* Si0.5Ge0.5(001)-2×1 (clean), band of the umbrella of SiH3 bonded to Si (one mode per cell) at the reacting site after the step Si2H6(g) → Si2H5* + H* (at the two atoms of one dimer (bare Si and bare Si)), lateral cell size 2.5 nm²: DFT (PBEsol) (remark: the product may have lower forms) harmonic wavenumber 798 cm-1
* α-cristobalite SiO2(101) surface with 4.9 single silanol groups per nm², band of the umbrella of CH3 bonded to N (one mode per cell) at the reacting site after the step O-HfCl3* + MeNH2 → O-HfCl2(NHMe)* + HCl (earlier: HfCl4 binds at O-H and loses Cl as HCl), lateral cell size 1.6 nm²: r2SCAN+rVV10 (remark: such values missed their lab check in r2SCAN+rVV10; the product may have lower forms) harmonic wavenumber 1448 cm-1
* zinc-blende GaP, P-site O paired with P-site N, charge +1, Cs symmetry, local vibrational mode: the 3rd highest of 6, shared by the defect's N and O: PBEsol at r2SCAN's lattice harmonic mode frequency ω (64-site supercell, Brillouin zone sampled at one point) 427 cm-1
* pristine Mo(110), band of the antisymmetric deformation of CH3 bonded to two Mo and Pt (the lower in wavenumber of 2 such; one mode per cell) at the reacting site after the step Pt(MeCp)Me3 → Pt(MeCp)Me2* + Me*, lateral cell size 1.1 nm²: DFT (PBEsol) (remark: such values missed their lab check in r2SCAN+rVV10; other bonds also changed, which the equation doesn't show; the product may have lower forms) harmonic wavenumber 1280 cm-1
* 4H-SiC (space group P63mc), P on Si's site next to Sc on Si's site, 4H polytype, charge 0, C1 symmetry, local vibrational mode: the only one, mostly of atoms other than the defect's P, in a phonon gap: RPBE at r2SCAN's lattice (remark: its lab check passed, but had no case like this) harmonic wavenumber 679 cm-1
* hydroxylated α-Al2O3(0001), with 15.3 bridging OH per nm², band of the antisymmetric Mo-F stretch of F bonded to Mo (one mode per cell) at the reacting site after the step O-H* + O-MoF5* → (O)2MoF4* + HF (earlier: MoF6 binds at O-H and loses F as HF), 1.4 nm² cell: r2SCAN+rVV10 (remark: such values missed their lab check in r2SCAN+rVV10; the product may have lower forms; less sure, as it couples to atoms that were held) harmonic wavenumber 452 cm-1, harmonic frequency ω of the deuterated analog (D for H) 447 cm-1
* ordered Hf0.5Zr0.5O2 (space group No. 7), O-site N paired with Hf-site Mg, polar orthorhombic phase, Hf and Zr in alternate (001) planes, charge +3, at a 3-fold site of O, C1 symmetry, local vibrational mode: the 3rd highest of 3: RPBE at r2SCAN's lattice (remark: its lab check passed, but had no case like this) harmonic wavenumber 829 cm-1
* β-Si3N4(10-10) with 4.5 NH2 and 4.5 NH per nm², band of the wag of NH2 bonded to Hf and Si (mixed with the twist of NH2 bonded to Hf and Si; one mode per cell) at the reacting site after the step N-H* + HfCl4 → N-HfCl3* + HCl, 1.3 nm² cell: DFT (PBEsol) (remark: such values missed their lab check in r2SCAN+rVV10; the product may have lower forms) harmonic wavenumber 946 cm-1
* Ir(111)-(2×2)-O (fcc hollow, 1/4 ML), band of the Ru-O stretch of O bonded to two Ir and Ru (one mode per cell) at the reacting site after the step RuCp2 → Ru(C5H5)* + C5H5*, lateral cell size 1.0 nm²: r2SCAN+rVV10 (remark: such values missed their lab check in r2SCAN+rVV10; the product may have lower forms) harmonic wavenumber 508 cm-1, harmonic frequency ω of the deuterated analog (D for H) 500 cm-1
* o-HfO2 (space group No. 29), Hf-site Ta paired with Hf-site Si, charge +1, C1 symmetry, local vibrational mode: the 3rd highest of 3: HSE06 at r2SCAN's lattice (remark: its lab check passed, but had no case like this; the structure may be metastable in r2SCAN; may lie within the host's longitudinal optical band) harmonic wavenumber 835 cm-1
* wurtzite AlN (space group P63mc), Ge on Al's site next to interstitial N, charge -2, Cs symmetry, local vibrational mode: the highest of 2, mostly of atoms other than the defect's N: HSE06 at r2SCAN's lattice harmonic wavenumber 1043 cm-1
* clean Si(001)-2×1, band of the symmetric Si-Cl stretch of Cl bonded to Si (mixed with the Ge-Si stretch of Si bonded to three Cl and Ge; the higher in wavenumber of 2 such; one mode per cell) at the reacting site after the step SiHCl3(g) → SiCl3* + H* (at the two atoms of one dimer (bare Si and bare Ge)), 2.4 nm² cell: DFT (PBEsol) (remark: the product may have lower forms) harmonic wavenumber 499 cm-1
* wurtzite GaN (space group P63mc), Ge on Ga's site next to P on N's site, charge +1, Cs symmetry, local vibrational mode: the 3rd highest of 3, in a phonon gap: RPBE at r2SCAN's lattice (remark: its lab check passed, but had no case like this) harmonic wavenumber 461 cm-1
* pristine Cu(111), band of the bend of CH bonded to two C and Cu (the 5th highest in wavenumber of 8 such; one mode per cell) at the reacting site after the step RuCp2 → Ru(C5H5)* + C5H5*, lateral cell size 0.9 nm²: r2SCAN+rVV10 (remark: such values missed their lab check in r2SCAN+rVV10; the product may have lower forms) harmonic wavenumber 849 cm-1
* bare W(110), gain peak (mostly the C-O stretch of CO bonded to Mo; the higher in wavenumber of 2 such) in the infrared difference spectrum (after less before, reacting groups only, field normal to the surface, 20 cm-1 line width) of the step Mo(CO)6 → Mo(CO)5* + CO*, 1.1 nm² cell: r2SCAN+rVV10 (remark: such values missed their lab check in r2SCAN+rVV10; the product may have lower forms) harmonic wavenumber 2102 cm-1
* B4 ZnO, O-site S paired with Zn-site Na, charge +1, C1 symmetry, local vibrational mode: the highest of 3 found about its light atoms, mainly a stretch of O-S: PBEsol at r2SCAN's lattice (remark: its lab check passed, but had no case like this) harmonic wavenumber 632 cm-1
* pristine Ru(0001), band of the bend of CH bonded to two C and Ru (mixed with the C-C stretch of CH bonded to two C and Ru; the 2nd highest in wavenumber of 7 such; 2 modes per cell) at the reacting site after the step RuCp2 → Ru(C5H5)* + C5H5*, lateral cell size 1.0 nm²: r2SCAN+rVV10 (remark: such values missed their lab check in r2SCAN+rVV10; the product may have lower forms) harmonic freq. (intensity-weighted avg.) 1367 cm-1, harmonic frequency ω of the deuterated analog (D for H) 1247 cm-1
* amorphous InGaZnO4 with 6.9 OH per nm², band of the bend of OH bonded to Ga and In (the lower in wavenumber of 2 such; one mode per cell) at the reacting site before the step O-H* + Si2Cl6 → O-Si(SiCl3)Cl2* + HCl (SiCl3 = trichlorosilyl), 1.2 nm² cell: DFT (PBEsol) (remark: such values missed their lab check in r2SCAN+rVV10; one small patch, and a learned potential made the glass; less sure, as it couples to atoms that were held) harmonic wavenumber 406 cm-1
* pristine TiN(100), band of the N-Hf stretch of Hf bonded to three Cl and N (mixed with the Ti-N stretch of N bonded to Hf and five Ti; one mode per cell) at the reacting site after the step HfCl4 → HfCl3* + Cl*, lateral cell size 1.2 nm²: r2SCAN+rVV10 (remark: such values missed their lab check in r2SCAN+rVV10; the product may have lower forms) harmonic wavenumber 595 cm-1
* bare (010)-oriented β-Ga2O3 surface, band of the rock of CH3 bonded to N (mixed with the antisymmetric deformation of CH3 bonded to N; the highest in wavenumber of 3 such; one mode per cell) at the reacting site after the step SiMe3(NMe2) → SiMe3* + NMe2*, lateral cell size 1.4 nm²: r2SCAN+rVV10 (remark: such values missed their lab check in r2SCAN+rVV10; the product may have lower forms) harmonic wavenumber 1244 cm-1, harmonic frequency ω of the deuterated analog (D for H) 1051 cm-1
* zinc-blende InP (space group No. 216), H interstitial paired with In-site B, charge -1, C3v symmetry, local vibrational mode: the 2nd highest of 7 found about its light atoms, a bend or wag of H across its bond to B, 2-fold degenerate: PBEsol at r2SCAN's lattice (remark: the defect has a further local mode, which wasn't calculated) harmonic mode frequency ω (64-site supercell, Brillouin zone sampled at one point) 907 cm-1
* zinc-blende AlAs, As-site C, charge -1, Td symmetry, local vibrational mode: the 2nd highest of 4, mostly of atoms other than the defect's C, 3-fold degenerate, in a phonon gap: HSE06 at r2SCAN's lattice (remark: its lab check passed, but had no case like this) harmonic mode frequency ω (64-site supercell, Brillouin zone sampled at one point) 312 cm-1
* bare Ge(100), with buckled dimers (p(2×2)), band of the antisymmetric C-H stretch of CH3 bonded to N (the higher in wavenumber of 2 such; 11 modes per cell) at the reacting site after the step Hf(NMe2)4 → Hf(NMe2)3* + NMe2*, 1.3 nm² cell: r2SCAN+rVV10 (remark: the product may have lower forms) harmonic freq. (intensity-weighted avg.) 3053 cm-1, anharmonic wavenumber estimated from a Morse potential 2920 cm-1, harmonic frequency ω of the deuterated analog (D for H) 2261 cm-1
* rock-salt MgO, H interstitial paired with Mg-site Na, charge 0, Cs symmetry, local vibrational mode: the 3rd highest of 3, a bend or wag of H across its bond to O: RPBE at r2SCAN's lattice harmonic wavenumber 933 cm-1